Computed values

- Al6Re (space group Cmcm), interstitial O next to a vacancy of Al, vacancy on the 8f Al site, in a hole beside the vacant site: PBEsol (remark: not checked against measurements) formation energy relative to that of another arrangement of the same pair -0.16 eV, formation energy relative to that of O's most stable site (extreme Al-rich limit, where a native defect costs no energy) 1.51 eV, formation energy relative to that of O's most stable site (extreme Re-rich limit, where a native defect costs no energy) 1.08 eV, formation energy relative to that of O's most stable site (chemical potentials midway between their two extremes) 1.29 eV